transition-state theory on r2SCAN+rVV10 run on clean Mo(110), ethanethiol adsorbed, lateral cell area: 1.12 nm² finished: Arrhenius desorption activation energy of the intact molecule at 250 °C = 1.82 eV, log10 of the frequency factor for molecular desorption in s⁻¹ at 250 °C = 17.3, log10 k_des (k_des in s⁻¹) for desorption of the intact molecule at 150 °C = -4.4, log10 k_des (k_des in s⁻¹) for desorption of the intact molecule at 250 °C = -0.2, log10 k_des (k_des in s⁻¹) for desorption of the intact molecule at 350 °C = 2.6, log10 k_des (k_des in s⁻¹) for desorption of the intact molecule at 450 °C = 4.6
transition-state theory on r2SCAN+rVV10 run on clean W(110), MoOCl4 adsorbed on a full inhibitor layer of ethanol (bound by EtOH → C2H5O* + ½ H2; 6.7 per nm²), lateral cell area: 1.48 nm² (remark: not checked against measurements; each molecule is taken to wait as the bound ion; the adsorbed precursor is ionized, so this holds only at about one per cell; with estimated vibrations) finished: Arrhenius desorption activation energy of the intact molecule at 400 °C = 2.25 eV, log10 of the frequency factor for molecular desorption in s⁻¹ at 400 °C = 16.6, log10 k_des (k_des in s⁻¹) for desorption of the intact molecule at 250 °C = -5.2, log10 k_des (k_des in s⁻¹) for desorption of the intact molecule at 400 °C = -0.3, log10 k_des (k_des in s⁻¹) for desorption of the intact molecule at 550 °C = 2.8
transition-state theory on HSE06-D3(BJ)//r2SCAN+rVV10 run on amorphous SiO2 surface bearing 4.1 OH groups per nm², tetrakis(dimethylamido)hafnium adsorbed on a full inhibitor layer of benzotriazole (bound by benzotriazole + OH* → C6H4N3* + H2O; 2.1 per nm²), lateral cell area: 1.45 nm² (remark: not checked against measurements; one patch of a glass that a learned potential made; the slab has a lower form; with estimated vibrations) finished: Arrhenius desorption activation energy of the intact molecule at 250 °C = 0.83 eV, log10 k_des (k_des in s⁻¹) for desorption of the intact molecule at 150 °C = 9.1, log10 k_des (k_des in s⁻¹) for desorption of the intact molecule at 250 °C = 11.1, log10 k_des (k_des in s⁻¹) for desorption of the intact molecule at 350 °C = 12.3
transition-state theory on rev-vdW-DF2//r2SCAN+rVV10 run on bare Ru(0001), tricarbonyl(trimethylenemethane)ruthenium adsorbed on a full inhibitor layer of benzotriazole (bound by benzotriazole → C6H5N3*; 1.9 per nm²), 1.57 nm² cell (remark: not checked against measurements; with estimated vibrations) finished: Arrhenius desorption activation energy of the intact molecule at 250 °C = 0.55 eV, log10 k_des (k_des in s⁻¹) for desorption of the intact molecule at 150 °C = 11.0, log10 k_des (k_des in s⁻¹) for desorption of the intact molecule at 250 °C = 12.3, log10 k_des (k_des in s⁻¹) for desorption of the intact molecule at 350 °C = 13.1
transition-state theory on HSE06-D3(BJ)//r2SCAN+rVV10 run on a-Si3N4 surface bearing 4.3 NH2 groups and 4.3 NH groups per nm², trimethoxy(phenyl)silane adsorbed, lateral cell area: 1.16 nm² (remark: not checked against measurements; one patch of a glass that a learned potential made; the reference surface relaxed to a lower form; the slab has a lower form) finished: Arrhenius desorption activation energy of the intact molecule at 250 °C = 1.00 eV, log10 k_des (k_des in s⁻¹) for desorption of the intact molecule at 150 °C = 6.6, log10 k_des (k_des in s⁻¹) for desorption of the intact molecule at 250 °C = 8.9, log10 k_des (k_des in s⁻¹) for desorption of the intact molecule at 350 °C = 10.4, log10 k_des (k_des in s⁻¹) for desorption of the intact molecule at 450 °C = 11.5
transition-state theory on optB88-vdW//r2SCAN+rVV10 run on bare Cu(111), 1-hexene adsorbed, 0.88 nm² cell (remark: not checked against measurements) finished: Arrhenius desorption activation energy of the intact molecule at 250 °C = 0.69 eV, log10 k_des (k_des in s⁻¹) for desorption of the intact molecule at 150 °C = 9.2, log10 k_des (k_des in s⁻¹) for desorption of the intact molecule at 250 °C = 10.8, log10 k_des (k_des in s⁻¹) for desorption of the intact molecule at 350 °C = 11.9, log10 k_des (k_des in s⁻¹) for desorption of the intact molecule at 450 °C = 12.6
transition-state theory on rev-vdW-DF2//r2SCAN+rVV10 run on bare Pt(111), aniline adsorbed, 1.07 nm² cell (remark: this method missed its lab check on desorption; its electronic state is in doubt) finished: Arrhenius desorption activation energy of the intact molecule at 250 °C = 2.12 eV, log10 k_des (k_des in s⁻¹) for desorption of the intact molecule at 150 °C = -5.6, log10 k_des (k_des in s⁻¹) for desorption of the intact molecule at 250 °C = -0.7, log10 k_des (k_des in s⁻¹) for desorption of the intact molecule at 350 °C = 2.5, log10 k_des (k_des in s⁻¹) for desorption of the intact molecule at 450 °C = 4.9
transition-state theory on ωB97M-V//r2SCAN+rVV10 run on amorphous HfO2 surface bearing 6.7 OH groups per nm², PCl3 adsorbed, lateral cell area: 1.19 nm² (remark: not checked against measurements; one patch of a glass that a learned potential made) finished: Arrhenius desorption activation energy of the intact molecule at 250 °C = 0.76 eV, log10 k_des (k_des in s⁻¹) for desorption of the intact molecule at 150 °C = 7.2, log10 k_des (k_des in s⁻¹) for desorption of the intact molecule at 250 °C = 9.0, log10 k_des (k_des in s⁻¹) for desorption of the intact molecule at 350 °C = 10.2, log10 k_des (k_des in s⁻¹) for desorption of the intact molecule at 450 °C = 11.0
transition-state theory on optB88-vdW//r2SCAN+rVV10 run on bare TiN(100), tetrakis(dimethylamido)zirconium adsorbed, 1.16 nm² cell (remark: not checked against measurements) finished: Arrhenius desorption activation energy of the intact molecule at 250 °C = 2.85 eV, log10 k_des (k_des in s⁻¹) for desorption of the intact molecule at 150 °C = -10.1, log10 k_des (k_des in s⁻¹) for desorption of the intact molecule at 250 °C = -3.6, log10 k_des (k_des in s⁻¹) for desorption of the intact molecule at 350 °C = 0.8, log10 k_des (k_des in s⁻¹) for desorption of the intact molecule at 450 °C = 4.0
transition-state theory on r2SCAN+rVV10 run on amorphous TiO2 with 4.1 OH per nm², MoO2Cl2 adsorbed on a full inhibitor layer of butylphosphonic acid (bound by BuPO3H2 + OH* → PC4H10O3* + H2O; 3.4 per nm²), less one molecule per cell,, 1.46 nm² cell (remark: not checked against measurements; one patch of a glass that a learned potential made; the reference layer relaxed to a lower form; with estimated vibrations) finished: Arrhenius desorption activation energy of the intact molecule at 400 °C = 0.86 eV, log10 of the frequency factor for molecular desorption in s⁻¹ at 400 °C = 17.9, log10 k_des (k_des in s⁻¹) for desorption of the intact molecule at 250 °C = 9.5, log10 k_des (k_des in s⁻¹) for desorption of the intact molecule at 400 °C = 11.4, log10 k_des (k_des in s⁻¹) for desorption of the intact molecule at 550 °C = 12.6
transition-state theory on HSE06-D3(BJ)//r2SCAN+rVV10 run on amorphous Al2O3 with 7.2 OH per nm², SiH4 adsorbed, 1.11 nm² cell (remark: not checked against measurements; includes a surface proton's move; one patch of a glass that a learned potential made; the slab has a lower form) finished: Arrhenius desorption activation energy of the intact molecule at 250 °C = 0.40 eV, log10 k_des (k_des in s⁻¹) for desorption of the intact molecule at 150 °C = 9.9, log10 k_des (k_des in s⁻¹) for desorption of the intact molecule at 250 °C = 10.8, log10 k_des (k_des in s⁻¹) for desorption of the intact molecule at 350 °C = 11.4, log10 k_des (k_des in s⁻¹) for desorption of the intact molecule at 450 °C = 11.8
transition-state theory on rev-vdW-DF2//r2SCAN+rVV10 run on amorphous WO3 with 4.1 OH per nm² (a model of tungsten's native oxide), MoCl5 adsorbed on a full inhibitor layer of butylphosphonic acid (bound by BuPO3H2 + OH* → PC4H10O3* + H2O; 1.4 per nm²), less one molecule per cell,, 1.46 nm² cell (remark: not checked against measurements; one patch of a glass that a learned potential made; with estimated vibrations) finished: Arrhenius desorption activation energy of the intact molecule at 400 °C = 0.79 eV, log10 k_des (k_des in s⁻¹) for desorption of the intact molecule at 250 °C = 10.3, log10 k_des (k_des in s⁻¹) for desorption of the intact molecule at 400 °C = 12.0, log10 k_des (k_des in s⁻¹) for desorption of the intact molecule at 550 °C = 13.1
transition-state theory on rev-vdW-DF2//r2SCAN+rVV10 run on pristine Si(100) with tilted dimers in a p(2×2) arrangement, Si2H6 adsorbed, lateral cell area: 1.18 nm² (remark: this method missed its lab check on desorption) finished: Arrhenius desorption activation energy of the intact molecule at 250 °C = 0.51 eV, log10 k_des (k_des in s⁻¹) for desorption of the intact molecule at 150 °C = 9.7, log10 k_des (k_des in s⁻¹) for desorption of the intact molecule at 250 °C = 10.9, log10 k_des (k_des in s⁻¹) for desorption of the intact molecule at 350 °C = 11.6, log10 k_des (k_des in s⁻¹) for desorption of the intact molecule at 450 °C = 12.2
transition-state theory on optB88-vdW//r2SCAN+rVV10 run on Cu2O(100) with 5.6 bridging OH per nm² (a model of copper's native oxide), carrying the product of RuCp2 → C10H9Ru* + H* (by C-H scission, and then H2O leaves to the gas, taking the surface's OH with it), H2 adsorbed, lateral cell area: 1.43 nm² (remark: not checked against measurements; the precursor's own reaction is doubtful) finished: Arrhenius desorption activation energy of the intact molecule at 250 °C = 0.02 eV, log10 k_des (k_des in s⁻¹) for desorption of the intact molecule at 150 °C = 12.3, log10 k_des (k_des in s⁻¹) for desorption of the intact molecule at 250 °C = 12.4, log10 k_des (k_des in s⁻¹) for desorption of the intact molecule at 350 °C = 12.4, log10 k_des (k_des in s⁻¹) for desorption of the intact molecule at 450 °C = 12.4
transition-state theory on r2SCAN+rVV10 run on hydroxylated m-ZrO2(-111) surface (4.5 bridging OH/nm²), tricarbonyl(trimethylenemethane)ruthenium adsorbed on a full inhibitor layer of butanethiol (bound by BuSH + OH* → C4H9S* + H2O; 3.0 per nm²), lateral cell area: 1.33 nm² (remark: not checked against measurements; with estimated vibrations) finished: Arrhenius desorption activation energy of the intact molecule at 250 °C = 0.72 eV, log10 of the frequency factor for molecular desorption in s⁻¹ at 250 °C = 17.6, log10 k_des (k_des in s⁻¹) for desorption of the intact molecule at 150 °C = 9.0, log10 k_des (k_des in s⁻¹) for desorption of the intact molecule at 250 °C = 10.6, log10 k_des (k_des in s⁻¹) for desorption of the intact molecule at 350 °C = 11.7
transition-state theory on rev-vdW-DF2//r2SCAN+rVV10 run on bare C54-TiSi2(001), HfCl4 adsorbed on a full inhibitor layer of acetic acid (bound by AcOH → C2H3O2* + H*; 3.2 per nm²), 1.57 nm² cell (remark: not checked against measurements; the slab has a lower form; with estimated vibrations) finished: Arrhenius desorption activation energy of the intact molecule at 250 °C = 1.37 eV, log10 k_des (k_des in s⁻¹) for desorption of the intact molecule at 150 °C = 1.3, log10 k_des (k_des in s⁻¹) for desorption of the intact molecule at 250 °C = 4.4, log10 k_des (k_des in s⁻¹) for desorption of the intact molecule at 350 °C = 6.6